DFT results

Crystal, Space group, Functional, V(300 K) from an ML potential including phonons [Å³ per atom]
CaCu2S2, P-3m1, "a learned potential, at 300 K with vibrations, on a structure that the potential relaxed and DFT didn't", 17.50